Nb3S6Sn [P6322, #182], tin-119 Mössbauer spectra by DFT-r2SCAN → δ(Sn) relative to CaSnO3 or SnO2 3.80 mm/s, quadrupolar splitting for Sn 0.14 mm/s, V_zz at the Sn nucleus -1.74 ×10²¹ V/m², (V_xx − V_yy)/V_zz at the Sn site 0.00
OPaRbSe2 [P21/m, #11] by r2SCAN+rVV10 → calculated energy gap 2.3 eV
Mo4NbV5 [P4/mmm, #123] by DFT-r2SCAN → interband part of Im ε(ω) at a photon energy of 3 eV 23, interband part of Im ε(ω) at a photon energy of 5 eV 15
C2ScSn2Zr3 [P3m1, #156] by DFT-r2SCAN → Sc 3d partial density of states at the Fermi level per eV per Sc atom 0.38, Zr 4d partial density of states at the Fermi level per eV per Zr atom 0.58, Sn 5s partial density of states at the Fermi level per eV per Sn atom 0.021, Sn 5p partial density of states at the Fermi level per eV per Sn atom 0.22, C 2p partial density of states at the Fermi level per eV per C atom 0.061
Ca3PSb [Pnma, #62] by r2SCAN+rVV10 → average net Bader charge per Ca atom 1.42 e, average net Bader charge per Sb atom -2.11 e, average net Bader charge per P atom -2.15 e
Cs2F8PaRb [I-4m2, #119] by DFT-r2SCAN → distance to the convex hull 7 meV atom⁻¹, cohesive energy of the solid 4.93 eV atom⁻¹, density ρ 4.76 g/cm3, formation energy with SOC -3.645 eV atom⁻¹
Ba2F2Fe2OSe2 [I4/mmm, #139] by DFT-r2SCAN → Pugh's ratio B/G 1.92, P-wave velocity V_P 4.51 km/s, transverse sound velocity 2.50 km/s, average sound velocity 2.79 km/s, Debye temperature T_D 310 K, minimum lattice thermal conductivity 0.74 W m⁻¹ K⁻¹
Ir3Mg [Imm2, #44] by DFT-r2SCAN → ΔH_f -0.3 eV atom⁻¹
AsBiSr3 [Pmmn, #59] by r2SCAN+rVV10 → effective mass of holes in the b direction 0.36 m0, a-axis hole mass m_h,a 1.8 m0, c-axis hole effective mass 3.7 m0
SrCrCmZrO6 [R3m] by DFT-HSE06 → calculated smallest direct gap 4.73 eV, calculated band gap with SOC 4.30 eV
C14H18N4O2 [P-1, #2] by r2SCAN+rVV10 → average net Bader charge per C atom 0.27 e, average net Bader charge per H atom 0.04 e, average net Bader charge per O atom -0.51 e, average net Bader charge per N atom -0.84 e
CoSc2Zn [P4/mmm, #123] by DFT-r2SCAN → max. atomic-sphere spin moment m_s 1.38 μB
CoF6Tc [R-3, #148] by r2SCAN+U → ΔH_f -2.5 eV atom⁻¹
CsAuSeS2 [C2/c] by r2SCAN+rVV10 shifted to the HSE06 gap → calculated onset energy in excess of the band gap E_g 0.26 eV, direct absorption edge (α = 10 μm⁻¹) 3.31 eV, α_direct at λ = 589 nm 0.00 per μm, theoretical maximum power conversion efficiency of a 0.5 μm thick solar cell from direct absorption 7.3 %
KTl2TbBr6 [R3] by r2SCAN+rVV10 → 4p-projected electron count per Br site in the occupied bands 5.4, centre of gravity of the occupied Br 4p states with respect to the top of the valence band -1.34 eV
C24H24I2S2Si2 [P-1, #2] by r2SCAN+rVV10 → hole effective mass at 8° from the a* axis 1.3 m0, hole effective mass at 5° from the b axis 8.2 m0
Sr2SnGeSe5 [Cmc21] by DFT-HSE06 → calculated energy gap 0.0 eV
CaMgO6Ti2 [C2/c, #15] by DFT-r2SCAN → 3d-projected electron count per Ti site in the occupied bands 2.1, centre of gravity of the occupied Ti 3d states with respect to the top of the valence band -2.44 eV, 2p-projected electron count per O site in the occupied bands 5.0, centre of gravity of the occupied O 2p states with respect to the top of the valence band -1.74 eV
CoHf2Ir [Fm-3m, #225] by DFT-r2SCAN → fractional change in magnetic moment per fractional change in volume 0.78, bulk modulus B 185 GPa
Pt6SiY2 [C2/m, #12] by DFT-r2SCAN → V_zz at the Y nucleus 2.62 ×10²¹ V/m², (V_xx − V_yy)/V_zz at the Y site 0.05, V_zz at the Si nucleus -3.40 ×10²¹ V/m², (V_xx − V_yy)/V_zz at the Si site 0.20
CeB2O4F [Pbca] by r2SCAN+U → average net Bader charge per Ce atom 2.33 e, average net Bader charge per B atom 2.43 e, average net Bader charge per O atom -1.59 e, average net Bader charge per F atom -0.81 e
Sc2Si2Zn [P4/mbm, #127] by DFT-r2SCAN → atomic volume 17 Å^3/atom
Mn2O6Sc [P-31m, #162] by r2SCAN+U → V_zz at the Mn nucleus 0.87 ×10²¹ V/m², (V_xx − V_yy)/V_zz at the Mn site 0.00, magnitude of the Mn quadrupole coupling constant 6.91 MHz, Mn NQR frequency ν_NQR (highest line) 2.07 MHz, V_zz at the Sc nucleus -0.98 ×10²¹ V/m², (V_xx − V_yy)/V_zz at the Sc site 0.00
FeK2O6Pu [Fm-3m, #225] by r2SCAN+U → site-projected magnetic moment of Fe 3.90 μB, site-projected magnetic moment of Pu 1.61 μB